HfNi4 (space group I4/m) / DFT (PBEsol) / C33: 247.8 GPa / C44: 92.79 GPa / polycrystalline Poisson's ratio ν (Hill average): 0.366 / vL (polycrystal): 4.958 km/s / vt (polycrystal): 2.277 km/s / Debye temperature from elastic constants: 332.2 K